NbPt7 (#12), V_{Pt}⁰ defect (next to 1 Nb and 11 Pt), Pt-rich limit, 32-atom supercell | DFT-PBEsol | defect formation energy 1.84 eV
Ta2V3W (#166), v_{V}⁰ defect, pure-element reservoirs, 24-atom supercell | r2SCAN+D3(BJ)-ATM | defect formation energy 3.77 eV
ordered Sn0.25Ge0.625Si0.125 (#25), Sn_{Ge}⁰ defect (site 1 of 5), pure-element reservoirs, 32-atom supercell | PET-OMat-S (machine-learned potential) | defect formation energy 0.20 eV
ordered W0.6Mo0.4S2, W_{Mo}⁰ defect (site 1 of 2) in a sheet, pure-element reservoirs, 30-atom supercell | DFT-PBEsol | defect formation energy 0.19 eV
KBrF4 (I4/mcm), neutral K vacancy, 24-atom cell, from the pure elements | DFT-r2SCAN | defect formation energy 6.57 eV
TaNbP2 (C2), neutral Ta vacancy (site 2 of 2), 36-atom cell, from the pure elements | DFT-r2SCAN (remark: doubtful) | defect formation energy 4.57 eV
TaW2Mo5 (#139), W_{Ta}⁰ defect, pure-element reservoirs, 32-atom supercell | DFT-PBEsol | defect formation energy 0.52 eV
NiGaAlO4 (#74), Ga_{Ni}⁰ defect, pure-element reservoirs, 28-atom supercell | DFT-PBEsol (remark: not the ground state) | defect formation energy -1.19 eV